Computed values

Crystal; System; Theory; Remark; Result
clean (110) surface of RuAl; C atom (bonded to H and 2 O, and to Ru of the surface) of intact adsorbed HCOOH, coverage 1.00 per nm²; r2SCAN+rVV10; at best metastable, as a reacted form is lower; "d(C–H) 1.09 Å; minimum C–O bond length 1.35 Å; maximum C–O bond length 1.43 Å; distance from adsorbate C to the bonded surface Ru atom 2.05 Å; z coordinate relative to the highest non-hydrogen atom of the slab without adsorbate 2.0 Å"
(101)-oriented α-cristobalite SiO2 with a single-silanol surface concentration of 4.9 × 10¹⁴ cm⁻²; "C atom (in C9H17N2O3Zr; bonded to H, 2 C and Zr; one of 5 alike) of the adsorbed product of the step O-Zr(C5H5)(NMe2)2* + O3 → O-Zr(C5H5)(NMe2)(NMeCH2-OOOH)* (earlier: ZrCp(NMe2)3 binds at O-H and loses NMe2 as HNMe2), coverage 0.61 per nm²"; r2SCAN+rVV10; the product may have lower forms; "d(C–H) 1.08 Å; bond length d(C-C) 1.41 Å; d(C–Zr) 2.54 Å; z coordinate relative to the highest non-hydrogen atom of the slab without adsorbate 3.7 Å"
H-terminated Si(100)-(2×1) (one H per dimer atom); "C atom (in CH3Zn; bonded to 3 H and Zn) of reacted ZnMe2 (split into CH3Zn (on Si) and CH3 (on Si)), coverage 0.85 per nm²"; r2SCAN+rVV10; other products may be lower; "d(C–H) 1.09 Å; d(C–Zn) 1.93 Å; z coordinate relative to the highest non-hydrogen atom of the slab without adsorbate 4.2 Å"
gaseous (3-dimethylaminopropyl)dimethylindium (InMe2(dmp)); "C atom (bonded to 3 H and In; one of 2 alike), isolated molecule"; r2SCAN+rVV10; -; "d(C–H) 1.09 Å; d(C–In) 2.18 Å"
surface-hydroxylated m-HfO2(-111) (2.3 OH_t and 2.3 OH_br per nm²); "C atom (in C4H10Al; bonded to 2 H, C and Al; C-C 1.54 Å, C-Al 1.97 Å) of the adsorbed product of the step O-H* + AlEt3 → O-AlEt2* + C2H6, coverage 0.76 per nm²"; r2SCAN+rVV10; the product may have lower forms; "d(C–H) 1.10 Å; z coordinate relative to the highest non-hydrogen atom of the slab without adsorbate 2.1 Å"
hydroxylated monoclinic ZrO2(-111) surface (4.5 bridging OH/nm²); "C atom (in C4H9S; bonded to 2 H and 2 C; one of 2 alike) of reacted BuSH (split into C4H9S (on Zr) and H (on O)), coverage 0.75 per nm²"; r2SCAN+rVV10; other products may be lower; "d(C–H) 1.10 Å; bond length d(C-C) 1.52 Å; z coordinate relative to the highest non-hydrogen atom of the slab without adsorbate 2.0 Å"
clean (100) surface of TiN; "C atom (in CH3O2S; bonded to 3 H and S) of reacted MeSO3H (split into CH3O2S (on Ti) and OH (on Ti)), coverage 0.86 per nm²"; r2SCAN+rVV10; other products may be lower; "d(C–H) 1.09 Å; d(C–S) 1.81 Å; z coordinate relative to the highest non-hydrogen atom of the slab without adsorbate 3.3 Å"
clean NiSi(010) surface (indexed in Pnma with b as the shortest axis); "C atom (bonded to H and 2 C, and to Si of the surface; one of 2 alike) of intact adsorbed NiCp2, coverage 0.89 per nm²"; r2SCAN+rVV10; "the thin slab distorts; the surface is metastable, as it has a lower form; partly dissociated, with a bond stretched by over 18%"; "d(C–H) 1.09 Å; C-C bond length (min) 1.52 Å; max. C-C bond distance 1.57 Å; distance from adsorbate C to the bonded surface Si atom 1.94 Å; z coordinate relative to the highest non-hydrogen atom of the slab without adsorbate 1.8 Å"